Formula	Space group	System	Functional	Result	experiment
tetragonal AlRuCoSi	#129	(1 0 0) face, sites: 1	RPA, on RPBE's structures	E_ads(H) from the RPA -0.49 eV	-
rhombohedral ordered Hf0.5Ti0.5N	#166	-	r2SCAN	Wulff-averaged surface energy 1.56 J/m2; fraction of the Wulff shape covered by the predominant {hkl} family 100 %; flatness of the equilibrium crystal shape 1.01; equilibrium crystal shape (ECS) elongation 1; equilibrium morphology sphericity 0.81; 5 nm particle formation energy -1.736 eV per atom	-
triclinic ordered Hf0.5Ti0.5O2	#2	-	r2SCAN	theoretical E_gap 3.64 eV	Hf0.5Ti0.5O2 (orthorhombic, Pbcn): optical gap = 3.42 eV (film, annealed, indirect allowed transition, XPS Hf:Ti 0.38:0.62, optical absorption)
hexagonal Au2Y3TbAs4	#194	neutral vacancy on the Tb sublattice, Tb-rich	r2SCAN	E_f 5.35 eV	-
chalcopyrite BeCN2	#122	-	r2SCAN+rVV10	density 3.35 g/cm^3; cohesive energy (E_coh) 5.83 eV per atom	-
rhombohedral BiGa31As8P24	#160	-	r2SCANh	enthalpy of formation -0.48 eV per atom	-
cubic chromium nitride	-	-	r2SCAN+rVV10	G-modulus 196 GPa; Young's modulus (Y) 475 GPa	Young's modulus = 400 GPa (B1-NaCl)
tetragonal Mo4TaSi	#131	-	r2SCAN	density 10.63 g/cm^3; decomposition energy (negative if stable) 135 meV atom⁻¹; cohesive energy (E_coh) 6.03 eV per atom; DOS at the Fermi level 0.68 per eV per atom	-
Ba2PdGaSiP	Pmm2	-	r2SCAN+rVV10	density 5.60 g/cm^3; decomposition energy (negative if stable) 56 meV atom⁻¹; cohesive energy (E_coh) 4.24 eV per atom; DOS at the Fermi level 0.29 per eV per atom	-
monoclinic CdLa2As4	#6	-	r2SCAN	net magnetic moment μ 0.00 Bohr magnetons per atom	-
orthorhombic ordered LiTa0.5Nb0.5O2	#38	-	r2SCAN+rVV10	V/N 9.4 A^3/atom	-
monoclinic RuNiSi2	#4	(1 0 1) face, no spin	r2SCAN	surface energy 1.90 J/m2	-
monoclinic Ga3AsS3	#9	-	derived from HSE06, and from the study of doping limits (r2SCAN+rVV10, against HSE06's band edges)	Fermi energy range ΔEF between the two doping limits 1.30 eV	-
CdSb2O6	P42/mnm	ion: Cu, by: interstitial, directions: 1	a learned potential (on structures that it relaxed and DFT didn't)	MLIP migration barrier of interstitial Cu along the lowest-energy path 0.83 eV	-
cubic IrScTe	#216	(1 1 1) face	r2SCAN	surface energy 1.31 J/m2	-
tetragonal IrTi2O6	#136	-	r2SCAN	largest atomic magnetic moment 0.44 Bohr magnetons; μ_0M_s 0.12 T; absolute DOS spin polarization at EF 100 %; ferromagnetic stabilization energy relative to the lowest competing magnetic order 15 meV per magnetic atom	-
hexagonal RhPtO2	#194	-	r2SCAN	density 11.51 g/cm^3; decomposition energy (negative if stable) 6 meV atom⁻¹; cohesive energy (E_coh) 4.89 eV per atom; DOS at the Fermi level 0.09 per eV per atom	-
monoclinic Ag4Tl5LiS10	#7	-	HSE06	theoretical Eg (with SOC) 0.80 eV	-
o-silicon diphosphide	#62	(0 0 1) face	r2SCAN	surface energy 0.05 J/m2	-
cubic In3ScO6	#206	-	HSE06	theoretical direct band gap 3.63 eV; density 6.31 g/cm^3; decomposition energy (negative if stable) 26 meV atom⁻¹	-
hexagonal Ba5As3	#193	(10-13) face	r2SCAN+rVV10	surface energy 0.59 J/m2	-
tetragonal Rh4CsGeSiAs	#129	-	r2SCAN	density 7.25 g/cm^3; decomposition energy (negative if stable) 29 meV atom⁻¹; DOS at the Fermi level 0.51 per eV per atom	-
hexagonal ordered Ge0.125Si0.875	#186	-	r2SCAN+rVV10	enthalpy of formation 0.02 eV per atom	-
ScRu2Ga	Fm-3m	-	r2SCAN	V/N 14.8 A^3/atom	-